Simulation summary

Calculations on Mg2Pb4S3Se3 [Cm] with GW (G0W0 from r2SCAN) yield a theoretical band-gap energy of 1.05 eV.